Calculated properties

With DFT (r2SCAN), we obtain for Y3Fe7B2 (P63/mmc) a spontaneous magnetization of 0.91 T and an electron spin polarisation at ε_F of -7 %.

With r²SCAN+rVV10, we obtain for La10Ru2Br15 (lanthanum ruthenium bromide) (P-1) a distance to the convex hull of 12 meV per atom, a cohesive energy of 4.70 eV/atom and a crystallographic density D_x of 4.97 g/cm3.

With DFT (r2SCAN), we obtain for Sc2ZnAl intermetallic (Fm-3m) a bare conduction-electron plasma energy E_p of 3.58 eV, an energy of the lowest plasmon mode of 13.83 eV, a −ε_1/ε_2 at 633 nm of 0.07, a total solar absorptance of an opaque surface of 46 %, a daylight transmission at 10 nm thickness of 22 % and an average interband dielectric loss factor ε″ over the 800–2500 nm band of 15.

Calculations on CGe6Zr10 (P-31m) with DFT (r2SCAN) yield an Im ε_inter at ħω = 3 eV of 15 and an Im ε_inter at ħω = 5 eV of 13.